Calculated properties

corundum (aluminium oxide), Hf–Ge complex (Hf_{Al}–Ge_{Al}), in its lowest form at each charge by DD-r2SCAN (remark: the supercell may bias an open shell's anisotropy; not checked against measurements) => sensitivity of the defect formation energy to biaxial tensile strain in the (001) plane, charge state -1, electron chemical potential at the VBM -913 meV/%, slope of defect formation energy vs. tensile strain, uniaxial stress along [100], charge -1, Fermi level at the valence band edge -322 meV/%